We ran DFT (PBEsol) on Er on In's site in bixbyite In2O3 in Ia-3 (C2-symmetric In site, charge +2) and found that its interatomic separation r(Er-O) for the 2 O atoms closest to Er is 2.18 Å, its force constant k of the Er–O stretch (2 nearest O atoms) is 7.2 eV/Å², its interatomic distance r(Er–O) to the 3rd through 4th closest O atoms is 2.19 Å, its Er–O stretching force constant for the 3rd to 4th nearest O atoms is 5.8 eV/Å², its Er–O distance (5th to 6th nearest O atoms) is 2.20 Å and its k_stretch(Er–O) for the 5th–6th nearest O is 7.3 eV/Å².